CaCu2O2 (#92) / Boltzmann equation in the hybrid HSE06 / off-diagonal fraction κ_OD/κ_L at room temperature from phonon Boltzmann transport at the HSE06 level 6.87 % / max/min LTC anisotropy at room temperature (DFT-HSE06 + BTE) 1.19 / phonon thermal conductivity κ_ph at room temperature in the direction of poorest heat conduction, calculated with HSE06 4.19 W/(m K) / phonon ⟨Γ/ω⟩ at room temperature (HSE06, BTE) 1.58 % / direction-averaged lattice thermal conductivity κ_lat at room temperature from the HSE06 phonon BTE 4.45 W/(m K)
PtAg2 (#71), spin-orbit: if heavy / the Boltzmann equation for a metal (on r2SCAN's electron-phonon coupling, with PBEsol's spin-orbit correction) / ρ_ph(300 K) from r2SCAN with any SOC correction 4.08 μΩ-cm / r2SCAN electron-phonon resistivity at room temperature in the lowest-resistivity direction, including any SOC correction 3.23 μΩ-cm / maximum-to-minimum directional resistivity ratio from r2SCAN with any spin-orbit coupling correction 1.65 / r2SCAN electron mean free path at room temperature, including any spin-orbit correction 32.9 nm / τ_Drude(300 K) 36.5 fs / r2SCAN square-wire resistivity ρ (w = 8 nm, T = 300 K, any SOC correction included) 8.8 μΩ-cm
Y4ZnSe3 (#139) / DFT (r2SCAN) / spectral width of the hyperbolic region 0.00 eV / CIELAB chroma C*_ab 4 / lightness L* 68 / a* value 1 / b* (yellowness/blueness) 4 / minimum plasma frequency over polarization directions 2.36 eV
Fe2GeO4 (iron(II) orthogermanate) (#227) / r2SCAN+U with independent particles and r2SCAN+U's gap / electronic contribution to the relative permittivity at the independent-particle level 4.26 / linear absorption coefficient at a wavelength of 589 nm 0.08 per μm / theoretical maximum solar cell efficiency for a film 30 nm thick 0.91 %